Q: What does r2SCAN-L give for trigonal Ni$_{4}$Co$_{5}$Ir (#156)?
A: The density of states within about 0.2 eV of the Fermi level is 1.021 states/eV per atom, the spin polarisation near the Fermi level is -54.50 % and the largest spin moment on one atom is 1.808 μB.

Q: What does DFT-PBEsol give for monoclinic ZnAu$_{2}$Ba$_{2}$ (#12) (under biaxial strain of -0.8% in the (001) plane)?
A: The density of states within about 0.2 eV of the Fermi level is 0.643 states/eV per atom, the energy relative to the unstrained cell is 0.596 meV/atom and the mean in-plane stress, positive in tension is -0.426 GPa.

Q: What does DFT-PBEsol give for cubic Co$_{2}$CrGe (#225)?
A: The density of states within about 0.2 eV of the Fermi level is 0.615 states/eV per atom, the mean Fermi velocity is 1.916 10⁵ m/s, the spin polarisation near the Fermi level is 98.10 %, the largest spin moment on one atom is 2.091 μB, the magnetocrystalline anisotropy (positive for an easy axis) is 0.000 meV/atom and the magnetocrystalline anisotropy per volume (positive for an easy axis) is 0.000 MJ/m³.

Q: What does DFT (LDA) give for Ge2Mg2SeTe3 (P3m1)?
A: The density of states within about 0.2 eV of the Fermi level is 0.155 states/eV per atom.

Q: What does DFT-PBEsol give for ScMn2Al4 (I4/mmm) (on the lattice of ScMn2Ga4)?
A: The density of states within about 0.2 eV of the Fermi level is 0.531 states/eV per atom, the spin polarisation near the Fermi level is -7.59 %, the shear modulus (Hill average) is 79.05 GPa, the Young's modulus (Hill average) is 196.6 GPa, the elastic constant C11 is 218.2 GPa and the elastic constant C12 is 128.0 GPa.

Task: estimate the DFT-HSE06 result for orthorhombic LuMg$_{3}$Te$_{4}$ (#65).
Answer: density of states within about 0.2 eV of the Fermi level 0.286 states/eV per atom

Task: estimate the DFT-HSE06 result for monoclinic HfFeNaTe$_{4}$ (#8).
Answer: density of states within about 0.2 eV of the Fermi level 0.169 states/eV per atom, spin polarisation near the Fermi level 67.17 % and largest spin moment on one atom 2.125 μB

Q: What does DFT (LDA) give for tetragonal Mn$_{5}$VTa$_{4}$ (#123) (+2% biaxial strain in (001), no Poisson relaxation)?
A: The density of states within about 0.2 eV of the Fermi level is 0.357 states/eV per atom.